{"formula": "gaseous Al(C5Me5)Me⁺", "case": "singlet, cation of: methyl(pentamethylcyclopentadienyl)aluminium", "xc": "ωB97X-D3(BJ)", "zero-point energy [eV]": 7.105}
{"formula": "Li_i in amorphous Al₃O₃N", "case": "charge state q = +1, electron chemical potential at midgap, average over the cells' most stable sites", "xc": "r2SCAN+rVV10 on r2SCAN geometries", "remark": "not checked against measurements; a learned potential made the glass", "solution energy (against bulk Li) [eV]": -1.81, "solution energy (against a free Li atom) [eV]": -3.43}
{"formula": "initially bare TiN(111), ending in Ti, after replacing 6.5 N per nm² by 3 Cl each", "case": "0.93 nm² supercell", "xc": "r2SCAN+rVV10", "remark": "a rebuilt layer, which a real surface needn't reach; r2SCAN+rVV10's magnetism here may be an artefact; the slab may be too thin", "work function [eV]": 4.93, "change in work function from the unmodified surface [eV]": 0.36}
{"formula": "wurtzite-type ZnO with magnesium substituted on 33.3% of the cation sites", "case": "(0001) thin film, in-plane biaxial strain 0%, one Zn₃₂Mg₁₆O₄₈ quasirandom supercell, homogeneous ferroelectric switching along the path through the planar h-BN-like configuration", "xc": "HSE06 on r2SCAN+rVV10 geometries", "theoretical band gap (at the transition state) [eV]": 3.76}
{"formula": "AlAs", "sg": "F-43m", "case": "Ge on Al's site at the antiphase boundary on (110), after sliding sideways from the ideal structure, charge +1", "xc": "r2SCAN", "remark": "not checked against measurements; the reference site may not be converged", "segregation energy (on the site nearest the fault plane, negative if bound) [eV]": -0.928}
{"formula": "hydroxyl-covered monoclinic HfO₂(1̄11) with OH densities of 2.3 nm⁻² (terminal) and 2.3 nm⁻² (bridging)", "case": "surface O atom (bonded to Hf, and to Ti of the adsorbate; accepting an H bond from O; level with the adsorbate-free surface's top heavy atom) beside the adsorbed product of the step O-H* + Ti(OiPr)4 → O-Ti(OiPr)3* + iPrOH, surface coverage 0.76 nm⁻²", "xc": "PBEsol ΔSCF on r2SCAN+rVV10 geometries", "remark": "its lab check passed, but had no case like this; the product may have lower forms", "core-level O 1s binding energy (from the vacuum level of the adsorbate-free surface, calibrated to one measured line) [eV]": 535.17, "core-level O 1s binding-energy shift (relative to the substrate's own line) [eV]": -0.18}
{"formula": "the Σ13 (001) twist grain boundary in fcc Rh", "xc": "RPBE", "remark": "not checked against measurements", "work of separation [J/m²]": 3.21}
{"formula": "OH/H-terminated Ge(100)-(2×1) (one of each per dimer, all OH on the same side of the dimer row)", "case": "loss peak (mostly the Ge-H stretch of GeH bonded to three Ge) in the infrared difference spectrum (after less before, reacting groups only, field normal to the surface, 20 cm-1 line width) of the step O-H* + MoO2Cl2 → O-MoO2Cl* + HCl, 1.3 nm² surface cell", "xc": "r2SCAN+rVV10", "remark": "not checked against measurements; this method's intensities are noisy on Si and Ge, and weak ones by twofold or more; the product may have lower forms", "infrared intensity lost (per cell, as that of one line of the same height) [km/mol]": 23}
{"formula": "Mo(110), with half a layer of O in threefold hollows (2×1)", "case": "C atom (bonded to 2 C and O) of intact adsorbed hexafluoroacetylacetone (enol), coverage 0.89 per nm²", "xc": "PBEsol ΔSCF on r2SCAN+rVV10 geometries", "remark": "not checked against measurements; at best metastable, as a reacted form is lower", "core-level C 1s binding-energy shift (relative to C bonded to O and 2 C in gaseous Hhfac, 1.23, 1.43 and 1.54 Å from its heavy neighbours, after adding the adsorbate-free surface's work function) [eV]": -3.26}
{"formula": "a-InGaZnO₄ (low density, 5.24 g/cc)", "case": "Ga atom (bonded to 4 O; 3.42 Å from the defect) at an O vacancy holding two H (charge +2; as one H on metal and a hydroxyl; the missing O was bonded to 2 Ga and 2 Zn; nearest metals Ga at 1.8 Å, Ga at 1.9 Å, Zn at 2.6 Å, Zn at 3.4 Å and Zn at 3.6 Å)", "xc": "r2SCAN", "remark": "not checked against measurements; a learned potential made the glass; includes a lasting rearrangement of the glass; without the cell's charged background, about 0.2 eV higher per unit of positive charge; with the core hole its sign may differ", "initial-state Ga 1s binding-energy shift (relative to its element's mean in the defect-free film) [eV]": -0.47, "initial-state Ga 1s binding-energy shift (relative to the same atom without the defect) [eV]": -0.14}
{"formula": "Nb on Ta's site in amorphous Ta4N5", "case": "mean over sites", "xc": "r2SCAN", "remark": "a learned potential made the glass", "Bader charge of Nb [e]": 1.75, "Bader volume of Nb [Å³]": 12.4, "magnetic moment of Nb [μB]": 0.0, "distance from Nb to its nearest atom [Å]": 2.08}
{"formula": "amorphous gallium-zinc oxide (5:1 Ga:Zn)", "case": "Zn atom (bonded to 4 O; to 5 O without the defect; 2.36 Å from the defect) at an O vacancy (charge +2; the missing O was bonded to 3 Ga and 1 Zn; nearest metals Ga at 1.9 Å, Zn at 2.4 Å, Ga at 2.4 Å, Ga at 2.5 Å and Ga at 3.2 Å)", "xc": "r2SCAN", "remark": "such values missed their lab check; a learned potential made the glass", "quadrupole coupling C_Q of ⁶⁷Zn [MHz]": -27.0, "field-gradient asymmetry η": 0.10}
{"formula": "amorphous indium-zinc oxide (1:3 In:Zn)", "case": "O atom (bonded to 2 In and 2 Zn; to 3 In and 2 Zn without the defect; 3.80 Å from the defect) at interstitial H (charge -1; as a hydroxyl; nearest metals Zn at 2.2 Å, Zn at 2.4 Å, Zn at 2.4 Å, In at 2.6 Å and Zn at 2.7 Å)", "xc": "HSE06 on r2SCAN geometries", "remark": "such values missed their lab check; a learned potential made the glass; it may ionize in a larger cell; metals trap two of the electrons, and in HSE06 such forms are almost never as stable as charge +1; includes a lasting rearrangement of the glass", "quadrupole coupling C_Q of ¹⁷O [MHz]": -1.83}
{"formula": "amorphous Ga-Zn oxide (Ga:Zn = 1:5)", "case": "Zn atom (bonded to 4 O; 3.01 Å from the defect) at interstitial H (charge +1; as a hydroxyl; nearest metals Zn at 2.3 Å, Zn at 2.4 Å, Zn at 2.5 Å, Zn at 2.7 Å and Zn at 3.0 Å)", "xc": "LAK on r2SCAN geometries", "remark": "such values missed their lab check; a learned potential made the glass", "quadrupole coupling C_Q of ⁶⁷Zn [MHz]": 23.3}
{"formula": "elementary step Ir(CH₂CHCH₂)₂(CH₂CHCH)* + * → Ir(CH₂CHCH₂)₂* + CH₂CHCH* on Ir(111)", "xc": "rev-vdW-DF2", "Ir-C distance in the transition state (breaking bond) [Å]": 3.69, "magnitude of the transition state's imaginary frequency (rigid slab) [cm-1]": 86, "net Bader charge on the adsorbate in the transition state [e]": -0.23, "zero-point correction to the forward barrier [eV]": -0.04}
{"formula": "amorphous phase of SiO₂", "case": "one H2 molecule, single-cell bottleneck in a ring containing 9 silicon and 9 oxygen atoms, center-to-nearest-atom distance 2.25 Å in the pristine glass, closest approach 2.18 Å between H and O, evaluated at the transition state", "xc": "r2SCAN+rVV10", "remark": "a learned potential made the glass", "Bader charge of the molecule [e]": 0.00, "bond length in the molecule [Å]": 0.739, "largest displacement of an atom of the glass [Å]": 0.15, "strain energy of the glass [eV]": 0.08}
{"formula": "polar Pca2₁ ZrO₂ containing Zn on 9.38% of cation sites together with compensating O-site vacancies on 4.69% of O sites", "case": "zero pressure, one Zr₂₉Zn₃O₆₁ SQS", "xc": "HSE06", "mean static permittivity (at fixed strain)": 24.2, "static permittivity along the long axis a (at fixed strain)": 21.6, "static permittivity along b (at fixed strain)": 24.7, "static permittivity along the polar axis c (at fixed strain)": 26.4}
{"formula": "perovskite SrHfO₃ with 1 Hf replaced by Si in a supercell of 8 formula units", "case": "unstressed R3̄ cell, pseudocubic setting a ≤ b ≤ c, monodomain, constant strain, 0 K", "xc": "PBEsol", "remark": "the same calculation in r2SCAN+rVV10 missed its lab check", "lowest principal static permittivity": 31.1, "middle principal static permittivity": 31.1, "highest principal static permittivity": 54.6}
{"formula": "unsupported 6-cation-layer (001) slab cleaved from ferroelectric o-ZrO₂ (Pca21)", "case": "polar axis ∥ c, biaxial strain ε = +3%, 1 × (OH⁻ on the +P face, H⁺ on the −P face) added per 28 Å² surface cell", "xc": "one-shot HSE06 on r2SCAN+rVV10 orbitals and geometries", "remark": "not checked against measurements; includes the effect of the field from its faces' net charge", "excess energy per surface area (mean of both faces, relative to the equally strained crystal and free H2O at 0 K) [J/m²]": 1.151, "energy relative to the bulk monoclinic (P21/c) phase without strain and free H2O at 0 K [meV per cation]": 482.4}
{"formula": "a single Bi adatom on Ni(111)", "xc": "transition-state theory on r2SCAN+rVV10 with RPBE's prefactor", "remark": "this method missed its lab check on barriers; only a scale, as the barrier is under 3 kT", "rate per path of hopping in the easiest direction (25 °C) [s⁻¹]": 5.3e+10, "rate per path of hopping in the easiest direction (100 °C) [s⁻¹]": 9.7e+10, "rate per path of hopping in the easiest direction (250 °C) [s⁻¹]": 1.9e+11, "rate per path of hopping in the easiest direction (400 °C) [s⁻¹]": 2.8e+11}
{"formula": "H2S adsorbed on bare IrO2(110)", "case": "coverage 0.83 per nm², intact", "xc": "r2SCAN+rVV10", "remark": "the thin slab distorts; at best metastable, as a reacted form is lower in r2SCAN+rVV10", "deformation energy of the surface [eV]": 0.17, "deformation energy of the adsorbate [eV]": 0.01, "interaction energy of the deformed adsorbate and surface [eV]": -2.34, "nonlocal dispersion term of the adsorption energy [eV]": -0.24, "zero-point energy change on adsorption [eV]": 0.11, "highest harmonic wavenumber of the adsorbate [cm-1]": 2598}
{"formula": "ZrCl₄ adsorbed on hydroxylated wurtzite ZnO(101̄0), with 3.0 terminal OH, 3.0 bridging OH and 3.0 H₂O per nm²", "case": "molecularly adsorbed at 0.75 per nm²", "xc": "r2SCAN+rVV10", "remark": "a bond of the surface opens", "shortest bond from adsorbate Zr to surface O [Å]": 2.21, "shortest hydrogen bond (O-H···Cl, from the surface's H to the acceptor) [Å]": 2.56, "largest change in Zr-Cl bond length on adsorption [Å]": 0.191}
{"formula": "MnP-type NiSi(010) roughened by a compact island of about half a monolayer of its own atoms", "case": "114 Å² surface supercell", "xc": "LAK + Boltzmann transport", "remark": "the same calculation in r2SCAN missed its lab check on pure metals", "diffuseness 1 - p of electron scattering (share of drift momentum lost, 0 if specular)": 0.836, "added resistivity times thickness per surface of a thick film (averaged over current directions) [μΩ cm nm]": 18.18, "added resistivity times thickness per surface of a thick film (current along [100]) [μΩ cm nm]": 13.71, "added resistivity times thickness per surface of a thick film (current along [001]) [μΩ cm nm]": 22.67}
{"formula": "gaseous GeCl2(OH)", "case": "name: dichloro(hydroxo)germanium", "xc": "binary-encounter-Bethe (BEB) theory on Hartree-Fock orbitals with an ωB97M-V threshold", "remark": "not checked against measurements", "electron-impact ionization rate coefficient (Maxwellian electrons, kT = 2 eV) [m³/s]": 1.8e-16, "electron-impact ionization rate coefficient (Maxwellian electrons, kT = 3 eV) [m³/s]": 1.7e-15, "electron-impact ionization rate coefficient (Maxwellian electrons, kT = 5 eV) [m³/s]": 1.2e-14, "electron-impact ionization rate coefficient (Maxwellian electrons, kT = 10 eV) [m³/s]": 6.9e-14}